DFT-PBEsol run on HfWSi4 (Amm2) finished: formation energy = -0.30 eV per atom
PW91 run on Ge3Si (P-3m1) (remark: doubtful: it includes the strain energy of another functional's geometry) finished: formation energy = 0.03 eV per atom
DFT-r2SCAN run on ScLuO3 (P3m1) (remark: doubtful: it includes the strain energy of another functional's geometry) finished: formation energy = -3.74 eV per atom
DFT-r2SCAN run on In4P3Sb (R3m) finished: formation energy = -0.30 eV per atom